{"compound": "near-interface O vacancy with 2 N substituting for 2 adjacent O in model 2 of a-SiO2 on a-InGaZnO4", "system": "2.3 Å into the amorphous InGaZnO4 from interface 1", "method": "HSE06 hybrid DFT", "remark": "one site in one model; its depth differs with its charge", "total spin magnetisation in charge state +3 [μ_B]": 1, "largest local magnetic moment by Hirshfeld analysis, on N, charge state +3 [μ_B]": 0.47}
{"compound": "gas-phase reaction ZnMe(OiPr) → ZnHMe + Me2CO", "method": "ωB97M-V//PBE0-D3(BJ)", "remark": "not checked against measurements", "HTS − H_reactants at 298 K, single step [kJ mol⁻¹]": 133.5, "Gibbs free energy of activation at 298 K and 1 bar (one step) [kJ mol⁻¹]": 136, "Gibbs free energy of activation at 500 K and 1 bar (one step) [kJ mol⁻¹]": 136, "Gibbs free energy of activation at 700 K and 1 bar (one step) [kJ mol⁻¹]": 137}